First-principles data

Within r²SCAN on HSE06 geometries, a B monovacancy next to a S substitutional on N (V_{B}–S_{N}) in c-BN (charge -1, spin 1/2, about C3v symmetry, nucleus: B with 4 N at 1.49 to 1.58 Å, 2.83 Å from the atom with the most spin, mean of 6 alike) (remark: in a test radical the isotropic part was over 25% off the all-electron value) is found to have an isotropic component of the boron-11 hyperfine interaction of -5.81 MHz and an axial part b of the boron-11 hyperfine tensor (where A∥ = a + 2b) of 0.91 MHz.